First-principles data

According to GGA-PBEsol, ordered In$_{0.25}$Al$_{0.25}$Ga$_{0.5}$P$_{0.75}$Sb$_{0.25}$ (#6) has an alloy formation enthalpy from the R3m parent compounds InAl$_{3}$P$_{3}$Sb and InGa$_{3}$P$_{3}$Sb of 6.087 meV/atom.
At the r²SCAN level, ordered In$_{0.25}$Al$_{0.125}$Ga$_{0.625}$P$_{0.75}$Sb$_{0.25}$ (#6) shows an alloy formation enthalpy from the R3m parent compounds InAl$_{3}$P$_{3}$Sb and InGa$_{3}$P$_{3}$Sb of 15.39 meV/atom.